Simulation summary

CsNa$_2$SrPd$_6$B$_2$ (P6/mmm, no. 191) (face: (0 0 1)) was studied in r2SCAN, with faces that a learned potential relaxed and DFT didn't, where its 5 nm particle formation energy from slabs optimized with a machine learning potential rather than DFT equals -0.227 eV per atom. Hf$_5$Ti$_4$N$_{10}$ (P2/m, no. 10) was studied in r2SCAN, where its magnetization M equals 0.00 μ_B/atom.